HfZrO4 (space group Pmmn), (010) surface, 7.1 Å film / PBEsol / surface formation energy 1.14 J m⁻²
tetragonal ordered Ge0.5SiSn0.5C (space group I-4m2, no. 119), (100) face, 3.5 Å thick film / WC / computed band gap 0.31 eV
copper (Cu), thin (001)-oriented layer, ~11 Å thick, outermost Cu replaced by Ni / PBEsol / work function 5.06 eV
trigonal MoSnCdO6 (space group P312, no. 149), neutral oxygen vacancy (V_O), periodic cell with 27 atoms / PW91 (remark: doubtful: the moment doesn't fit the electron count, so bands are partly filled on this k-mesh) / total magnetic moment per cell 1.882 μB / maximum site-projected spin moment 0.467 μB
Ru2Rh3NiAl6 (space group Pmmm) / PBE / average DOS within approximately ±0.4 eV of the Fermi level 0.320 states/eV per atom
tetragonal CuRbO (space group I4/mmm, no. 139), nitrogen replacing oxygen (N_O), dopant: N, 25% / PBE+U+D3(BJ) / total magnetic moment per cell 1 μB / maximum site-projected spin moment 0.517 μB
triclinic SbI3Cl8 (space group P-1, no. 2), oxygen replacing chlorine (O_Cl) (site 2 of 4), 1/24 substitution / PBE+D3 (remark: doubtful: it includes the strain energy of another functional's geometry) / substitution energy E_sub 1.24 eV
MgCuAl2 (space group Cmcm), (001) surface, 10.7 Å film / LDA / average DOS within approximately ±0.2 eV of the Fermi level 0.422 states/eV per atom
tetragonal zirconia (ZrO2) (space group P42/nmc, no. 137), (100) face, 10.8 Å thick film / HSE06@PBE / computed lowest direct band-gap energy E_dir 5.435 eV; vs experiment: ZrO2 (tetragonal, P42/nmc): smallest direct gap = 5.87 eV (film, nanostructure, 5 nm layers in Al2O3 nanolaminate, Al2O3 absorption subtracted, optical transmission and reflection)
orthorhombic NbTa2C3 (space group Immm, no. 71), (001) face, 14.1 Å thick film / PBE (remark: doubtful: it includes the strain energy of another functional's geometry) / surface formation energy 3.49 J m⁻²
hexagonal PdAgAu2 (space group P-6m2, no. 187), (11-20) face, 7.2 Å thick film / PBE / average nearest-neighbor distance 2.782 angstrom / vertical distance between the film's topmost and bottommost nuclei 5.809 angstrom / minimum atomic pair distance r_min 2.678 angstrom
tetragonal BaTe2S (space group P-421m, no. 113) / PBEsol / bulk modulus K 29 GPa
D03 LaMg3, (110) face, 10.5 Å thick film / PBE+D3 / work function 3.53 eV
AgPAsI (space group Pmm2), (110) surface, 11.0 Å film / LDA (remark: doubtful: the cells may differ in a second way, such as a distortion that only some of them made, so their differences needn't come from the stated change) / work function 5.03 eV
SrAlSi (space group P-6m2), Ga substituting for Al, 1 in 8 / LAK (remark: doubtful: it includes the strain energy of another functional's geometry) / substitution energy E_sub -0.18 eV
monoclinic ordered Hf0.5Zr0.5Br4 (space group P2, no. 3) / LDA / CBM effective mass 2.79 m_e
rhombohedral gallium(II) sulfide (GaS) (space group R-3m, no. 166), 2D sheet, 1L / PET-OMat-S+D3(BJ) (machine-learned potential) / cleavage energy 0.29 J m⁻²
orthorhombic TiNbGe2 (space group Cmmm, no. 65) / PBE / computed band gap 0.00 eV
monoclinic SnHfS4 (space group C2/m, no. 12), 2D sheet, 1L / vdW-DF-cx / cleavage energy 0.38 J m⁻²
orthorhombic Sn2AuCu5 (space group Amm2, no. 38) / PBEsol (remark: doubtful: it includes the strain energy of another functional's geometry) / enthalpy of formation -0.03 eV per atom
tetragonal ZnFe2Ge (space group P4/mmm, no. 123) / PBE / computed band gap 0.00 eV
tetragonal ordered Cs0.5Rb0.5Au (space group P4/mmm, no. 123) / LDA / enthalpy of mixing ΔH_mix from the Pm-3m end members CsAu and RbAu 6.990 meV/atom
monoclinic Ni3Pd2Pt2IrSi4 (space group Pm, no. 6) / r2SCAN (remark: doubtful: it includes the strain energy of another functional's geometry) / enthalpy of mixing ΔH_mix from the Pm end members Pt3Pd2Ni3Si4 and Ir3Pd2Ni3Si4 -11.05 meV/atom
Hf3TaSe7Te (space group P3m1), Re substituting for Ta, 1 in 4 / rev-vdW-DF2 (remark: doubtful: it includes the strain energy of another functional's geometry) / substitution energy E_sub 1.50 eV